LaMgSi [I4₁md, No. 109]; DFT-r2SCAN (remark: without LO-TO splitting); highest optical phonon frequency at Γ 369 cm-1
ZrPt₄Sn [F-43m, No. 216]; BEEF-vdW; calculated electronic band gap 0.0 eV